La2Cu3Ga5 (space group Ibam) by r2SCAN -> mean Bader charge (La) 1.50 e, mean Bader charge (Cu) -0.52 e, mean Bader charge (Ga) -0.29 e